Calculated properties

| Compound | Space group | Case | Functional | Remark | Result |
|---|---|---|---|---|---|
| Ca4NiO5 | Pmn21 | - | r²SCAN+U | - | formation energy -2.8 eV per atom |
| orthorhombic-I HfO2 (211) | Pbca | - | r2SCAN meta-GGA | - | specific surface energy 1.4 J/m² |
| MnFeSc2O6 | P31m | - | r²SCAN+U | - | mean atomic volume 11 Å³ per atom |
| Ni6Co2Mn6MoO24 | P-3 | - | HSE06 hybrid DFT | - | mean atomic volume 9 Å³ per atom |
| ordered Ge0.4Si0.6Se | P-1 | - | r2SCAN meta-GGA | - | mean atomic volume 25 Å³ per atom |
| LiAlO2 | Pmmn | - | HSE06 hybrid DFT | - | Young's modulus E from the HSE06 hybrid functional 227 GPa; modulus of rigidity from HSE06 91 GPa; bulk modulus calculated with the HSE06 hybrid functional 149 GPa; specific modulus of elasticity 66.7 GPa cm³/g |
| BeAl2Sn2N4 | P3m1 | - | r²SCAN+rVV10 | - | total magnetic moment per atom 0.0 μB per atom |
| Ca3RhBi3 | Pmn21 | - | r2SCAN meta-GGA | - | theoretical VBM–CBM gap 0.0 eV |
| TlAgS2 | P-1 | NSP calculation | r2SCAN meta-GGA | - | formation energy -0.2 eV per atom |
| Cr2Mo2Te5 | P-1 | - | r²SCAN+rVV10 | the magnetic order is undecided | maximum local moment m_max 3.58 μB; absolute value of the spin polarization at E_F 39 % |
| ZrAsF | P2 | - | r²SCAN+rVV10 | - | formation energy -2.3 eV per atom |
| Bi2InO2SeSCl | I4mm | - | r²SCAN+rVV10 | - | formation energy -1.1 eV per atom |